* reaction CH3* + O* → CH2* + OH* on the Ni(111) surface: r2SCAN+rVV10//rev-vdW-DF2 (remark: the same calculation in rev-vdW-DF2 missed its lab check) activation barrier from the separately adsorbed reactants 1.25 eV